Simulation summary

[r2SCAN] SrCa2Sc6O12 in P-3 (remark: has imaginary modes; without LO-TO splitting): highest phonon wavenumber at q = 0 (without LO–TO splitting) = 663 1/cm
[r2SCAN+rVV10] tetragonal CoMnSe2 in P-4m2 (remark: without LO-TO splitting): highest phonon wavenumber at q = 0 (without LO–TO splitting) = 256 1/cm
[r2SCAN] monoclinic Ag2Cr2GeS6 in C2/m (remark: without LO-TO splitting): highest phonon wavenumber at q = 0 (without LO–TO splitting) = 405 1/cm
[r2SCAN+rVV10] rhombohedral SiAsSe3 in R-3 (remark: without LO-TO splitting): highest phonon wavenumber at q = 0 (without LO–TO splitting) = 545 1/cm